Computed values

* cubic NdSe(100)/cubic GaSb(100), fit 2: r2SCAN+rVV10 minimum interfacial distance 3.10 Å, interface dipole Δ -1.52 eV
* P21/c Co2Al9(001) on I4/mmm PbF4(001): r2SCAN+rVV10 minimum interfacial distance 1.68 Å, interface dipole Δ -4.04 eV
* orthorhombic SrSn(111)/cubic NaF(100): r2SCAN+rVV10 minimum interfacial distance 2.46 Å, interface dipole Δ 1.44 eV
* P6422 TaSi2(10-10) on Fm-3m HgF2(110): r2SCAN+rVV10 minimum interfacial distance 1.64 Å, interface dipole Δ -1.74 eV
* cubic Ac(111)/rhombohedral B₆O(101̄1), fit 2: r2SCAN+rVV10 minimum interfacial distance 2.43 Å, interface dipole Δ -1.97 eV
* cubic NdSe(100)/cubic AlSb(110): r2SCAN+rVV10 minimum interfacial distance 3.17 Å, interface dipole Δ -2.11 eV
* cubic NbC(100)/cubic BP(100): r2SCAN+rVV10 minimum interfacial distance 1.54 Å, interface dipole Δ -1.05 eV
* tetragonal In(110)/orthorhombic PbBr₂(100): r2SCAN+rVV10 minimum interfacial distance 2.96 Å, interface dipole Δ -1.04 eV
* cubic Ir₂P(111)/cubic CaF₂(111): r2SCAN+rVV10 minimum interfacial distance 2.53 Å, interface dipole Δ 1.11 eV
* TaN(101̄1) [P6̄2m]/cubic ZnS(110): r2SCAN+rVV10 minimum interfacial distance 1.97 Å, interface dipole Δ -0.273 eV
* tetragonal YSi₂(001)/cubic MgO(100): r2SCAN+rVV10 minimum interfacial distance 1.80 Å, interface dipole Δ 1.39 eV
* Pm-3m LaZn(110) on Fd-3m C(110): r2SCAN+rVV10 minimum interfacial distance 2.11 Å